| Crystal | Space group | Case | Method | Result |
|---|---|---|---|---|
| lead telluride PbTe | No. 225 | cleavage fracture on (111) planes, cleavage between adjacent Te and Pb planes spaced 1.89 Å apart | r²SCAN | rigid-body separation energy E_sep at a crack opening of 0.15 Å 0.024 J/m²; rigid-body separation energy E_sep at a crack opening of 0.3 Å 0.091 J/m²; rigid-body separation energy E_sep at a crack opening of 0.45 Å 0.191 J/m²; rigid-body separation energy E_sep at a crack opening of 0.6 Å 0.315 J/m²; rigid-body separation energy E_sep at a crack opening of 0.8 Å 0.502 J/m²; rigid-body separation energy E_sep at a crack opening of 0.97 Å 0.670 J/m² |
| lithium niobium oxide LiNbO₃ | No. 161 | cleavage fracture on (10-10) planes, LiNbO3-type structure, a corrugated cut whose sides interlock by 0.24 Å, with O outermost on one side and Li and O on the other | r²SCAN | rigid-body separation energy E_sep at a crack opening of 0.15 Å 0.161 J/m²; rigid-body separation energy E_sep at a crack opening of 0.3 Å 0.554 J/m²; rigid-body separation energy E_sep at a crack opening of 0.45 Å 1.061 J/m²; rigid-body separation energy E_sep at a crack opening of 0.55 Å 1.424 J/m²; rigid-body separation energy E_sep at a crack opening of 0.6 Å 1.606 J/m²; rigid-body separation energy E_sep at a crack opening of 0.8 Å 2.309 J/m² |